Computed values

NiIrScMg in F4̄3m, Fe_Ir defect, 1/8 substitution
functional: r²SCAN
substitutional energy: 2.84 eV